We ran RPBE//rev-vdW-DF2 on surface-bound CH3 on the Si-terminated (112) plane of tetragonal-phase MoSi2 (lateral cell area: 1.24 nm²) (remark: not checked against measurements; the surface itself rearranges) and found that its coverage-averaged adsorption energy at 6.5/nm², per adsorbate, negative when stable is -1.95 eV, its coverage-averaged adsorption energy at 8.1/nm², per adsorbate, negative when stable is -1.70 eV, its coverage-averaged adsorption energy at 9.7/nm², per adsorbate, negative when stable is -1.46 eV, its coverage-averaged adsorption energy at 10.5/nm², per adsorbate, negative when stable is -1.33 eV and its coverage-averaged adsorption energy at 12.9/nm², per adsorbate, negative when stable is -0.76 eV.

We ran DFT-LDA on wurtzite AlN with Li on 4.17% of the cation sites and Si on 8.33% of the cation sites (stress-free, one quasi-random Al42Si4Li2N48 cell) (remark: the same calculation in r2SCAN+rVV10 missed its lab check) and found that its optical dielectric constant normal to the c-axis is 4.48 and its ε∞,∥ is 4.69.

We ran r²SCAN on an O atom (bonded to 1 In and 3 Zn; 3.69 Å from the defect) at interstitial H (charge -1; as H on metal; nearest metals Zn at 1.7 Å, Zn at 1.8 Å, Zn at 2.5 Å, Zn at 2.6 Å and Zn at 3.0 Å) in non-crystalline In-Zn oxide of metal composition In:Zn = 1:3 (remark: not checked against measurements; a learned potential made the glass; usually not the lowest form at this charge; includes a lasting rearrangement of the glass; without the cell's charged background, about 0.2 eV higher per unit of positive charge; with the core hole its sign may differ) and found that its initial-state oxygen 1s core-electron binding energy minus its mean value in the film without defects is -0.14 eV and its defect-induced initial-state shift in the O 1s binding energy of the same atom is 0.08 eV.

We ran HSE06 on r2SCAN+rVV10 geometries on polar o-HfO2 with 3.12% of the cations replaced by Mg and 1.56% of the O sites left vacant as compensation (uniform cation-plane-crossing switching path through Pbcm (oxygen crosses), (001) film, ε_biax = -3%, one quasirandom Hf31MgO63 cell) and found that its calculated band-gap energy (at the transition state) is 5.55 eV.

When the Ga–C complex (Ga_Si–C_i) in silicon (spin-1/2 center with charge 0 and roughly C_2v symmetry) is calculated with DD-PBE0 on HSE06 geometries, the total spin population on the C atoms is 0.55 electrons, the total spin population on the Ga atoms is 0.00 electrons and the total spin population on the Si atoms is 0.45 electrons.

We ran r²SCAN on B in an interstitial position (B_i) in aluminum arsenide (net charge +1 e) and found that its on-site spring constant k_min of boron in the most compliant direction is 2.4 eV/Å², its middle eigenvalue of the on-site force-constant matrix of B is 2.4 eV/Å² and its on-site spring constant k_max of boron in the direction of greatest stiffness is 36.3 eV/Å².

We ran r²SCAN on an In atom (neighbours O at 2.09, 2.11, 2.12, 2.18 and 2.24 Å; nearest metal Zn at 2.83 Å) in non-crystalline In-Zn oxide of metal composition In:Zn = 1:2 (quenched, defect-free, sample ID 1) (remark: not checked against measurements; a learned potential made the glass) and found that its initial-state indium 1s core-electron binding energy minus its mean value in the film without defects is -0.19 eV.

When the gas-phase reaction Si(vinyl)(OMe)3 → SiH(OMe)3 + C2H2 is calculated with ωB97M-V//PBE0-D3(BJ) (remark: not checked against measurements), the reaction enthalpy ΔHr at T = 298 K is 188.7 kJ/mol, the reaction free energy at 298 K and 1 bar is 143 kJ/mol, the reaction free energy at 500 K and 1 bar is 112 kJ/mol and the reaction free energy at 700 K and 1 bar is 80 kJ/mol.

We ran scalar-relativistic PBE0 on a free pair of neutral fluorine and tin atoms (lowest-lying state found, measured from the free-atom dissociation limit) (remark: not checked against measurements) and found that its interaction potential at an internuclear distance of 0.5 Å is 900.5 eV, its interaction potential at an internuclear distance of 0.6 Å is 504.3 eV, its interaction potential at an internuclear distance of 0.7 Å is 297.6 eV, its interaction potential at an internuclear distance of 0.8 Å is 183.8 eV, its interaction potential at an internuclear distance of 0.9 Å is 116.8 eV and its interaction potential at an internuclear distance of 1 Å is 73.23 eV.

When the gas-phase reaction GeMe3(CH2tBu) → GeMe3 + CH2tBu is calculated with a collision-limit estimate on ωB97M(2)//PBE0-D3(BJ) (remark: not checked against measurements), the log10 of an upper bound on the high-pressure rate constant in s⁻¹ at 200 °C is -16.1, the log10 of an upper bound on the high-pressure rate constant in s⁻¹ at 300 °C is -9.8 and the log10 of an upper bound on the high-pressure rate constant in s⁻¹ at 400 °C is -5.3.

We ran vdW-DF2 on SiF4 adsorbed on bare Ru(0001) (coverage 0.99 per nm², intact) (remark: the same calculation in r2SCAN+rVV10 missed its lab check) and found that its adsorption energy E_ads (negative = exothermic) is -0.23 eV.

When zinc blende ZnO with Cd on 33.3% of the cation sites (stress-free, one quasi-random Zn32Cd16O48 cell) is calculated with HSE06 on r2SCAN+rVV10 geometries (remark: this method missed its lab check), the calculated band-gap energy (counting any defect levels) is 1.74 eV.

We ran r²SCAN on an O atom (bonded to 1 In and 3 Ga at 2.01 to 2.18 Å) in In-Ga-Zn oxide (amorphous, 2:3:1 metal atomic ratio) (quenched, defect-free, sample ID 1) (remark: such values missed their lab check; a learned potential made the glass) and found that its nuclear quadrupole coupling constant C_Q of ¹⁷O is -2.59 MHz and its quadrupolar asymmetry is 0.81.

When fcc-Cu Σ9(114) GB (symmetric tilt, [1-10] axis) is calculated with PBEsol + Landauer transport (remark: the same calculation in r2SCAN missed its lab check; a lower structure may exist), the resistance-area product is 0.118 fΩ m², the R̄ is 11.8 % and the Landauer–Büttiker conductance per unit area is 1.001 ×10¹⁵ S/m².

We ran HSE06 on r2SCAN+rVV10 geometries on a free-standing (100) film of 6 cation layers cut from polar orthorhombic (Pca21) Hf0.5Zr0.5O2 (polar axis c, Hf and Zr in alternate planes, at +3% biaxial strain, bare) (remark: not checked against measurements; it may have no barrier to the lower form; only metastable; the k-mesh can miss a band edge) and found that its electron affinity from the bulk CBM at the positive polar surface is 3.63 eV and its electron affinity (EA) based on the bulk conduction band edge, on the face with negative polarisation charge is 3.11 eV.

We ran ωB97M-V//ωB97X-D3(BJ) on the electron-attachment-induced fragmentation of vapor-phase PClBr2 into PBr2⁻ and neutral Cl (remark: not checked against measurements) and found that its thermodynamic threshold energy at 0 K is 1.42 eV.